Within MACE-MPA-0+D3(BJ) (machine-learned potential), ZnPbSn2O6 in Cm, no. 8 is found to have a formation enthalpy of -1.63 eV/atom.
SiC2 in P-3m1, no. 164 was studied in non-SCC DFTB (tight binding), where its mean atomic volume equals 9.3 Å³ per atom.
Within r2SCAN+rVV10, ThB12 in Fm-3m, no. 225 (P = 2.5 GPa) is found to have a N(E) within ~0.4 eV of EF of 0.121 states/eV per atom.
β-Si3N4 in P63/m, no. 176 ((0001)-plane biaxial strain: -2.4%) was studied in GFN1-xTB (tight binding), where its E_strain equals 17.05 meV/atom and its direction-averaged in-plane stress σip (positive for tension) equals -10.21 GPa.
Within vdW-DF-cx, WReO6 in P4/mmm, no. 123 (P = 2.5 GPa) is found to have a N(E) within ~0.2 eV of EF of 0.155 states/eV per atom.
Within r2SCAN+rVV10, ordered Hf0.25Ti0.25Zr0.5Se2 in C222, no. 21 is found to have a N(E) within ~0.4 eV of EF of 0.151 states/eV per atom.
Si2GeO6 in C2, no. 5 (+1.5% uniaxial strain parallel to [100]) was studied in PBE (remark: doubtful), where its shortest Ge–neighbor distance in the first coordination shell equals 1.753 angstrom and its longest center-to-vertex distance in the Ge coordination polyhedron equals 1.754 angstrom.
LiBSe2 in Cm was studied in PET-OMat-S (machine-learned potential), where its mean atomic volume equals 22.3 Å³ per atom.
Within r2SCAN, TaNb2VO10 in Pm, no. 6 is found to have a calculated band-gap energy of 1.23 eV.
SrPbSnTiO6 in I-4, no. 82 ((100)-plane biaxial strain: +1.5%) was studied in PBE (remark: doubtful), where its effective mass of electrons equals 0.59 mₑ.
Within PBEsol, Ga3PAsSb in Imm2 is found to have a longest center-to-vertex distance in the Ga coordination polyhedron of 2.590 angstrom.
Nb4As2O in P-6m2 was studied in MS2, where its N(E) within ~0.2 eV of EF equals 0.317 states/eV per atom.